Simulation summary

1. cubic PtGa2 (Fm-3m), keeping the PtSn2 lattice: PBEsol elastic constant C44 14.77 GPa
2. cubic Laves phase CaPd2, under an applied pressure of 12 GPa: MACE-MPA-0 (machine-learned potential) volume 17.4 Å³ per atom
3. ZrSiC2 (Cm): PBEsol formation energy 0.01 eV per atom
4. orthorhombic RuPdSi2 (Pmn2_1): MACE-MPA-0 (machine-learned potential) (remark: without LO-TO splitting) highest zone-center phonon frequency 371 cm⁻¹
5. cubic CoGe (cobalt monogermanide) (Pm-3m): PBE density of states within about 0.2 eV of the Fermi level 0.683 states/eV per atom, mean Fermi velocity 3.336 10⁵ m/s, spin polarisation near the Fermi level -43.95 %, largest spin moment on one atom 0.784 μB
6. cubic MgAl (Fd-3m): LDA density of states within about 0.4 eV of the Fermi level 0.465 states/eV per atom
7. W3MoS3Se5 (Cm), +0.8% biaxial strain in the (100) plane: PBE+D3(BJ) energy relative to the unstrained cell 1.767 meV/atom, mean in-plane stress, positive in tension 1.961 GPa
8. trigonal ordered In0.25Ga0.75As (P3m1): LDA volume 23.5 Å³ per atom
9. trigonal ordered MoS0.5Te1.5 (P-3m1): LDA volume 21.8 Å³ per atom
10. B2 RhAl (Pm-3m): PBE bulk modulus 197 GPa
11. tetragonal Mg2Ni2Sn (P4/mbm): r2SCAN density of states within about 0.2 eV of the Fermi level 0.579 states/eV per atom
12. tetragonal ordered InP0.25Sb0.75 (P-4m2): PBEsol (remark: without LO-TO splitting) highest zone-center phonon frequency 270 cm⁻¹
13. BaPbGe2O6 (P4/mmm): PBEsol elastic constant C33 280.1 GPa, elastic constant C44 145.8 GPa, Poisson's ratio (Hill average) 0.224, longitudinal speed of sound in a polycrystal 6.211 km/s, transverse speed of sound in a polycrystal 3.705 km/s, elastic Debye temperature 538.8 K
14. tetragonal SnMgSe2 (P4mm), under an applied pressure of 3 GPa: r2SCAN+rVV10 calculated band gap 0.00 eV
15. trigonal ordered MgS0.5Se0.5 (P3m1): r2SCAN calculated smallest direct gap 3.497 eV
16. orthorhombic Mo3ReS8 (Imm2), biaxial ε∥ = +1%, (010) plane: r2SCAN+D3(BJ) lattice constant a 3.195 Å, lattice constant b 24.44 Å, lattice constant c 5.557 Å, density 5.590 g/cm³, mean distance to the nearest neighbour 2.394 Å, shortest distance from Mo to its first shell of neighbours 2.395 Å